Calculations on rock-salt CaS (space group Fm3̄m, cubic) with PBE0 yield a theoretical band gap Eg of 4.27 eV. Experimentally, it has a band gap of 4.41 eV. Calculations on tetragonal LuBi₂O₄Cl (space group P4/mmm, tetragonal) with DFT-PBEsol yield a theoretical band gap Eg of 1.09 eV. Calculations on hexagonal VC₂ (space group P6/mmm, hexagonal) (in the VB₂ lattice) with DFT-r2SCAN yield a theoretical band gap Eg of 0.00 eV. With HSE06@PBE, we obtain for β-Li₃Sb a theoretical band gap Eg of 1.22 eV. Measurements on it find a band gap of 1.25 eV (β).